First-principles data

Compound, Space group, Method, Remark, net magnetization [Bohr magnetons per atom]
Ru2AgP3, Pmn21, r²SCAN+rVV10, the magnetic order is undecided, 0.00